Computed values

formula & space group & case & observed & functional & remark & result \\
\hline
NpPd2Si2 & No. 139 & - & - & PBEsol & not the ground state & unit-cell edge length a 4.014 Å; unit-cell edge length c 10.25 Å; density 10.18 g/cm^3; ⟨d_NN⟩ 2.516 Å; minimum distance from Si to its nearest neighbors 2.305 Å; maximum first-shell bond length around silicon 2.452 Å \\
PbSnTe2 & No. 2 & atomic ordering with C2/m symmetry & - & r2SCAN & - & unit-cell edge length a 4.563 Å; b-axis length 7.893 Å; unit-cell edge length c 7.917 Å; density 7.179 g/cm^3; ⟨d_NN⟩ 3.206 Å \\
ordered Ga0.25Al0.75P0.75As0.25 & No. 6 & - & - & PBEsol & - & unit-cell edge length a 6.755 Å; b-axis length 3.900 Å; unit-cell edge length c 6.755 Å; density 3.152 g/cm^3; ⟨d_NN⟩ 2.376 Å; lattice parameter β (conventional cell) 109.5 ° \\
Pb3Sb2O8 & No. 12 & +3% (001) biaxial strain & unstrained Pb3Sb2O8 (monimolite, Fd-3m): density 6.58 g/cm³ (293 K) & r2SCAN+rVV10 & - & unit-cell edge length a 11.32 Å; b-axis length 6.657 Å; unit-cell edge length c 8.022 Å; density 7.757 g/cm^3; ⟨d_NN⟩ 2.032 Å; minimum distance from Sb to its nearest neighbors 1.906 Å \\
HfZr2N & No. 71 & +1.5% (001) biaxial strain & - & r2SCAN & - & unit-cell edge length a 3.403 Å; b-axis length 4.435 Å; unit-cell edge length c 9.787 Å; density 8.431 g/cm^3; ⟨d_NN⟩ 2.248 Å; minimum distance from Zr to its nearest neighbors 2.278 Å \\
Sc2Zr3Co2 & C2/m & at 6 GPa & - & r2SCAN & - & unit-cell edge length a 10.87 Å; b-axis length 3.269 Å; unit-cell edge length c 7.974 Å; density 6.177 g/cm^3; ⟨d_NN⟩ 2.563 Å; minimum distance from Zr to its nearest neighbors 2.517 Å \\
FePd2Ni5 & No. 139 & under 3 GPa & - & PBEsol & - & unit-cell edge length a 3.628 Å; unit-cell edge length c 13.93 Å; density 10.19 g/cm^3; ⟨d_NN⟩ 2.461 Å; minimum distance from Fe to its nearest neighbors 2.427 Å; maximum first-shell bond length around iron 2.565 Å \\
MnFePtNi & No. 44 & - & - & PBEsol & - & unit-cell edge length a 3.616 Å; b-axis length 3.663 Å; unit-cell edge length c 7.295 Å; density 12.53 g/cm^3; ⟨d_NN⟩ 2.556 Å \\